First-principles data

At the PET-MAD-S 1.6 (machine-learned potential) level, NiSn (No. 194) (-0.75% uniaxial strain parallel to [0001]) (remark: without LO-TO splitting) shows a highest optical phonon frequency at Γ of 264 cm⁻¹.
According to HSE, Ca4ClIN2 (No. 166) (ε_biax = +1.2% in the (11-20) plane) (remark: without LO-TO splitting) has a highest optical phonon frequency at Γ of 490 cm⁻¹.
According to MACE-MPA-0 (machine-learned potential), MnPb2 (No. 140) (strained +3% in shear between [110] and [001]) (remark: without LO-TO splitting) has a highest optical phonon frequency at Γ of 112 cm⁻¹.
At the HISS+SOC level, GeZr2 (No. 140) (remark: without LO-TO splitting) shows a highest optical phonon frequency at Γ of 263 cm⁻¹.
According to GGA-PBEsol, AcO6ScSe (No. 149) (fixed AcScTeO6 cell) (remark: without LO-TO splitting) has a highest optical phonon frequency at Γ of 628 cm⁻¹.
According to HSE, AlB4Ta (No. 191) (remark: without LO-TO splitting) has a highest optical phonon frequency at Γ of 999 cm⁻¹.
At the MACE-MPA-0 (machine-learned potential) level, Sn3Si5 (R3m) (remark: without LO-TO splitting) shows a highest optical phonon frequency at Γ of 401 cm⁻¹.
According to LDA, ClF (No. 14) (at 3 GPa) (remark: without LO-TO splitting) has a highest optical phonon frequency at Γ of 649 cm⁻¹.
According to GAM, Zr2Ga (P63/mmc) (remark: without LO-TO splitting) has a highest optical phonon frequency at Γ of 234 cm⁻¹.
According to rVV10, Ga2Se2Te (R-3m) (+1% biaxial strain in the (0001) plane) (remark: without LO-TO splitting) has a highest optical phonon frequency at Γ of 208 cm⁻¹.
According to MACE-MPA-0 (machine-learned potential), LaO6PZr (No. 149) (remark: without LO-TO splitting) has a highest optical phonon frequency at Γ of 687 cm⁻¹.
At the r²SCAN level, Cd2MgO6W (No. 146) (strained +4.5% in shear between [0001] and [11-20]) (remark: without LO-TO splitting) shows a highest optical phonon frequency at Γ of 821 cm⁻¹.
At the SevenNet-0 (machine-learned potential) level, GaN2SZr4 (No. 187) (remark: without LO-TO splitting) shows a highest optical phonon frequency at Γ of 416 cm⁻¹.
At the HSE level, CoGaMn2 (No. 216) (ε_biax = +3.6% in the (001) plane) (remark: without LO-TO splitting) shows a highest optical phonon frequency at Γ of 235 cm⁻¹.
At the GGA-PBEsol level, CdZn3S3Te (Cm) (-1.5% uniaxial strain along [100]) (remark: without LO-TO splitting) shows a highest optical phonon frequency at Γ of 305 cm⁻¹.
According to GGA-PBEsol, HgMg2Se5Zn2 (No. 160) (+1% uniaxial strain parallel to [11-20]) (remark: without LO-TO splitting) has a highest optical phonon frequency at Γ of 317 cm⁻¹.
According to HSE, GaAl3P3Sb (Cm) (at 1 GPa) (remark: without LO-TO splitting) has a highest optical phonon frequency at Γ of 435 cm⁻¹.
At the SevenNet-l3i5 (machine-learned potential) level, MAX-phase CGaTa2 (ε_biax = -1.2% in the (0001) plane) (remark: without LO-TO splitting) shows a highest optical phonon frequency at Γ of 620 cm⁻¹.
According to PET-MAD-S 1.6 (machine-learned potential), CdHgMgS3 (No. 44) (remark: without LO-TO splitting) has a highest optical phonon frequency at Γ of 350 cm⁻¹.
According to HSE, BaCaCu4Si4 (No. 65) (fixed BaCaAu4Si4 cell) (remark: without LO-TO splitting) has a highest optical phonon frequency at Γ of 304 cm⁻¹.
According to MACE-MPA-0 (machine-learned potential), BaAl2SiSe6 (P1) (remark: without LO-TO splitting) has a highest optical phonon frequency at Γ of 406 cm⁻¹.
At the r²SCAN level, AgAlNi2O4 (No. 121) (remark: doubtful: the cells may differ in a second way, such as a distortion that only some of them made, so their differences needn't come from the stated change; without LO-TO splitting) shows a highest optical phonon frequency at Γ of 703 cm⁻¹.
According to r²SCAN, MoPt (No. 51) (strained +1.2% in shear between [010] and [001]) (remark: without LO-TO splitting) has a highest optical phonon frequency at Γ of 223 cm⁻¹.
According to GGA-PBEsol, Ag3HfNaS4 (No. 215) (strained +2.25% in shear between [001] and [110]) (remark: without LO-TO splitting) has a highest optical phonon frequency at Γ of 371 cm⁻¹.
At the r²SCAN level, AlAsInSb (No. 25) (+1.2% uniaxial strain parallel to [010]) (remark: without LO-TO splitting) shows a highest optical phonon frequency at Γ of 336 cm⁻¹.
According to SevenNet-0 (machine-learned potential), Al3PtZr2 (No. 156) (remark: without LO-TO splitting) has a highest optical phonon frequency at Γ of 392 cm⁻¹.
At the r²SCAN level, FSSc (No. 62) (remark: without LO-TO splitting) shows a highest optical phonon frequency at Γ of 401 cm⁻¹.
According to MACE-MPA-0 (machine-learned potential), AlHf2Ti (No. 123) (remark: without LO-TO splitting) has a highest optical phonon frequency at Γ of 243 cm⁻¹.
According to GGA-PBEsol, BiLu2O6Sb (No. 146) (ε_biax = +1% in the (0001) plane) (remark: without LO-TO splitting) has a highest optical phonon frequency at Γ of 643 cm⁻¹.
At the GGA-PBEsol level, Hf3ZrC4 (Pmmm) (remark: without LO-TO splitting) shows a highest optical phonon frequency at Γ of 661 cm⁻¹.
At the r²SCAN level, CoPdAu2In (P3m1) (remark: not the ground state; without LO-TO splitting) shows a highest optical phonon frequency at Γ of 216 cm⁻¹.
At the MACE-MPA-0 (machine-learned potential) level, AgAu2InSn2 (No. 160) (remark: without LO-TO splitting) shows a highest optical phonon frequency at Γ of 130 cm⁻¹.